| Compound | Case | Functional | Remark | Desorption energy of the etch product [eV] |
|---|---|---|---|---|
| fluorinated (111)-oriented slab of bixbyite In2O3 with 3.4 × 10¹⁴ fluorine atoms per cm² | reaction In(CH3)2* + F* → In vacancy + InF(CH3)2(g) at a top In atom (originally bonded to 3 O and 3 F), 1.78 nm² supercell | rev-vdW-DF2//r2SCAN+rVV10 | not checked against measurements; a state may be metastable | 2.06 |
| chlorinated monoclinic HfO2(-111) surface at a Cl coverage of 9.2 nm⁻² | reaction Hf(PEt3)* + 4 Cl* → Hf vacancy + HfCl4(PEt3)(g) at a top Hf atom (originally bonded to 4 O and 3 Cl), 1.31 nm² supercell | RPBE//r2SCAN+rVV10 | not checked against measurements; a state may be metastable; includes the strain of a crowded layer; may include a rearrangement of the surface | -0.77 |
| β-ZrF4(100) slab | reaction Zr* + 4 F* → Zr vacancy + ZrF4(g) at a top Zr atom (originally bonded to 6 F), 1.54 nm² supercell | RPBE//r2SCAN+rVV10 | not checked against measurements | 0.65 |
| bare CuO(111) | reaction Cu(hfac)2* + 2 H* (on O) → Cu vacancy holding 2 H + Cu(hfac)2(g) at a top Cu atom (originally bonded to 3 O), 1.39 nm² cell | RPBE//r2SCAN+rVV10 | not checked against measurements; a state may be metastable; another spin state is close in energy; crowded by its periodic images; its electronic state is in doubt; r2SCAN+rVV10 distorts this crystal's cell | -1.51 |
| (10-14) NiCl2 with one additional NiCl2 unit | reaction Ni(PMe3)* + 2 Cl* → NiCl2(PMe3)(g) at the added Ni atom (originally bonded to 4 Cl), 1.44 nm² supercell | HSE06-D3(BJ)//r2SCAN+rVV10 | not checked against measurements; a structure isn't fully relaxed; another spin state is close in energy | 2.25 |
| fluorinated (-111) facet of m-HfO2 carrying 18.3 F per square nanometre | reaction Hf(OCH3)2* + 2 F* → Hf vacancy + HfF2(OCH3)2(g) at a top Hf atom (originally bonded to already come out onto the surface, 6.3 Å from its site, and has 6 F), with surface reconstruction, 1.31 nm² surface cell | HSE06-D3(BJ)//r2SCAN+rVV10 | not checked against measurements; includes a rearrangement of the surface; the surface has many rebuilt forms, and lower ones may exist; the surface is metastable, as it has a lower form | 3.14 |
| (11-20) face of alpha-AlF3 | reaction AlH* + 2 F* → Al vacancy + AlHF2(g) at a top Al atom (originally bonded to 5 F), 1.39 nm² supercell | ωB97M-V//r2SCAN+rVV10 | not checked against measurements | 3.92 |
| pristine β-Ga2O3(010) | reaction GaCl3(NH3)2* + 3 H* (on O) → Ga vacancy holding 3 H + GaCl3(NH3)2(g) at a top Ga atom (originally bonded to 3 O), 1.37 nm² supercell | RPBE//r2SCAN+rVV10 | not checked against measurements; a state may be metastable; the surface is metastable, as it has a lower form | 1.24 |
| β-ZrF4(-111) slab | reaction Zr(C2H5)* + 3 F* → Zr vacancy + ZrF3(C2H5)(g) at a top Zr atom (originally bonded to 6 F), 1.80 nm² supercell | HSE06-D3(BJ)//r2SCAN+rVV10 | not checked against measurements | 2.47 |
| amorphous HfF4 | reaction Hf(OCH3)* + 3 F* → Hf vacancy + HfF3(OCH3)(g) at a top Hf atom (originally bonded to 6 F), 1.39 nm² cell | RPBE//r2SCAN+rVV10 | not checked against measurements; one site of one small amorphous model | 0.88 |
| (0001) LaF3 | reaction La(DME)* + 3 F* → La vacancy + LaF3(DME)(g) (DME = 1,2-dimethoxyethane) at a top La atom (originally bonded to 9 F), 1.33 nm² supercell | RPBE//r2SCAN+rVV10 | not checked against measurements | 1.96 |
| fluorinated alpha-Al2O3(0001), 15.3 F/nm² | reaction AlBr2* + F* → Al vacancy + AlFBr2(g) at a top Al atom (originally bonded to 3 O and 3 F), 1.37 nm² supercell | r2SCAN+rVV10 | not checked against measurements; a state may be metastable | 2.05 |